DFT results

| compound | space group | functional | computed band gap E_g [eV] |
|---|---|---|---|
| CaPdF₆ | R3̄, No. 148 | GW (G₀W₀@r2SCAN) | 6.2 |
| Ba₅Pd₂Au₅ | C2/m, No. 12 | r2SCAN meta-GGA | 0.0 |
| KCrBr₂F | P4/mmm, No. 123 | HSE06 hybrid DFT | 1.0 |
| Ba₂EuB₆O₁₂ | R3̄, No. 148 | HSE06 hybrid DFT | 2.2 |